DFT results

Formula; Symmetry; System; Theory; Remark; Result
amorphous InGaZnO₄ with 6.9 OH groups/nm²; -; "C atom (in C2H5Zn; bonded to 2 H, C and Zn) of the adsorbed product of the step O-H* + ZnEt2 → O-ZnEt* + C2H6, surface coverage 0.86 nm⁻²"; r2SCAN on r2SCAN+rVV10 geometries; "one small patch, and a learned potential made the glass; the surface is metastable, as it has a lower form; the product may have lower forms"; "Bader charge of C (ground state) -0.26 e; Bader charge of C (with the core hole, counting its charge) -1.12 e; adsorbate's gain of Bader electrons with the core hole (which overstates the charge transfer) 0.18"
clean Si(001)-2×1 having a lone gallium atom in the subsurface position just under the site; -; reaction SiH2Cl2(g) → SiHCl2* + H* (dissociative adsorption) at the two atoms of one dimer (bare Si and bare Si), surface supercell of 2.36 nm²; HSE06-D3(BJ)//r2SCAN+rVV10; r2SCAN+rVV10 missed its lab check on barriers; "activation barrier (from the adsorbed state) 0.19 eV; transition-state energy (relative to the separated reactants) -0.33 eV; reverse barrier 2.28 eV; overall barrier (largest rise from any state to a later one) 0.19 eV"
CH₂NH₂* → CH₂NH* + H* on Mo(321); -; -; rev-vdW-DF2; not checked against measurements; reaction energy (each species adsorbed separately) -0.77 eV
a-Ga₂O₃; -; "O atom (bonded to 3 Ga; 3.10 Å from the defect) at interstitial H (charge +1; as a hydroxyl; nearest metals Ga at 2.3 Å, Ga at 2.4 Å, Ga at 2.5 Å, Ga at 2.7 Å and Ga at 3.1 Å)"; r²SCAN; "not checked against measurements; a learned potential made the glass; without the cell's charged background, about 0.2 eV higher per unit of positive charge; with the core hole its sign may differ"; "initial-state O 1s binding-energy shift (relative to its element's mean in the defect-free film) 0.10 eV; initial-state O 1s binding-energy shift (relative to the same atom without the defect) 0.19 eV"
m-zirconia; -; diffusion of interstitial titanium, path: the lowest for long-range travel along one line, charge +4; r²SCAN; "a rival form or path lies close; not checked against measurements"; "migration volume (positive if pressure raises the barrier) 5.3 Å³; slope of the migration barrier with tensile biaxial strain in the (001) plane -7 meV/%; slope of the migration barrier with tensile strain under uniaxial stress along [100] 30 meV/%"
clean C54-TiSi₂(001); -; "surface Si atom (bonded to H, 3 Ti and 2 Si; 0.1 Å above the adsorbate-free surface's top heavy atom) beside reacted HCl (split into Cl (on Ti) and H (on Si and Ti)), surface coverage 0.64 nm⁻²"; r2SCAN+rVV10; "the thin slab distorts; the surface is metastable, as it has a lower form; includes a rearrangement of the slab; other products may be lower"; "bond length Si-H 1.58 Å; shortest bond length Si-Ti 2.57 Å; longest bond length Si-Ti 2.79 Å; shortest bond length Si-Si 2.58 Å; longest bond length Si-Si 2.61 Å"
one Hf atom on suspended single-layer 1H-MoS₂ with a pair of neighbouring V_S in the upper face; -; -; r2SCAN+rVV10; "not checked against measurements; leaving the opening costs more"; barrier to pass through the sheet from its deepest site 4.07 eV
Si-H bond cleavage in Si(OSiH₃)(SiH₃)₂-H (cluster model of Si native oxide) by aqueous HF₂⁻; -; associative attack at 1 molar etchant, with 3 more water molecules included explicitly; ωB97M-V/C-PCM//B3LYP-D4; this method missed its lab check; "Gibbs energy of the reactant complex relative to the separated reactants (25 °C) 41.0 kJ/mol; Gibbs energy of the intermediate relative to the separated reactants (adduct, 25 °C) 37.6 kJ/mol; Gibbs energy of the second transition state relative to the separated reactants (Si-F forms, Si-H breaks and H transfer, 25 °C) 72.1 kJ/mol; Gibbs energy of the product complex relative to the separated reactants (25 °C) -72.7 kJ/mol"
MoS2; P63/mmc; 2H polytype, in tension along [2-1-10], other stresses relaxed; r2SCAN+rVV10; the structure may change to another form before the highest stress; "strain energy (at 20% tensile strain) 264.2 meV/atom; strain energy (at 22.5% tensile strain) 308.6 meV/atom; strain energy (at 25% tensile strain) 350.9 meV/atom"
CO(ads) on O-precovered Rh(111) with an O areal density of 9.9 × 10^14 cm⁻²; -; A = 1.01 nm²; rev-vdW-DF2; "this method missed its lab check on clean surfaces; the layer rearranges into a higher form than its reference, and a lower one may exist; the search may have missed a lower arrangement of the layer"; "adsorption energy (negative if bound) -1.21 eV; change in adsorption energy from the clean surface (positive if weaker) 0.89 eV"
amorphous InGaZnO_x (In/Ga/Zn molar ratio 4/2/3); -; "Ga atom (bonded to 4 O and 1 H; to 4 O without the defect; 1.76 Å from the defect) at an O vacancy holding one H (charge -1; as H on metal; the missing O was bonded to 1 In, 1 Ga and 2 Zn; nearest metals Zn at 1.6 Å, In at 2.0 Å, In at 2.2 Å, Zn at 2.3 Å and Ga at 3.0 Å)"; r²SCAN; "not checked against measurements; a learned potential made the glass; it may ionize in a larger cell; metals trap two of the electrons, and in HSE06 such forms are almost never as stable as charge +1; without the cell's charged background, about 0.2 eV higher per unit of positive charge; with the core hole its sign may differ"; "initial-state Ga 1s binding-energy shift (relative to its element's mean in the defect-free film) 0.17 eV; initial-state Ga 1s binding-energy shift (relative to the same atom without the defect) -0.13 eV"
a single Cu adatom at an A step (with a square microfacet), with Ru in every second site of its edge, of Cu(111); -; -; transition-state theory on RPBE with PBEsol's prefactor; "the same calculation in r2SCAN+rVV10 missed its lab check on barriers; the added element's arrangement is assumed"; rate per path of hopping on the terrace (25 °C) 6.6e+10 s⁻¹
amorphous Ga-Zn oxide (Ga:Zn = 1:2); -; O atom (bonded to 2 Ga and 1 Zn at 1.85 to 2.05 Å), defect-free, quenched sample 2; HSE06 on r2SCAN geometries; "such values missed their lab check; a learned potential made the glass"; quadrupole coupling C_Q of ¹⁷O 5.76 MHz
elementary step Ir(acac)(CO)₂* → Ir(CO)₂* + acac* over Ir(111); -; acac: acetylacetonate; RPBE//rev-vdW-DF2; "a much lower path may exist; DFT didn't follow the whole path"; "activation barrier from the adsorbed reactant 1.47 eV; energy of the transition state relative to the gas-phase reactant 0.50 eV"
Pbca Hf₀.₅Zr₀.₅O₂ with 6.25% Y cation-site substitution, 1.56% compensating O-site vacancies and 3.12% uncompensated O-site vacancies; -; relaxed lattice parameters and positions (zero stress), one Hf₁₅Zr₁₅Y₂O₆₁ SQS, no configurational averaging; r²SCAN; not checked against measurements; calculated band gap (counting any defect levels) 0.92 eV
polar Pca2₁ Hf₀.₅Zr₀.₅O₂ with cation-site fractions of 12.5% La and 12.5% Ta; -; relaxed lattice parameters and positions (zero stress), one Hf₁₂Zr₁₂La₄Ta₄O₆₄ SQS, no configurational averaging; r2SCAN+rVV10; the polar phase is strongly distorted; "volume per cation site 35.33 Å³; mean polar displacement of the anions from their fluorite sites 0.172 Å"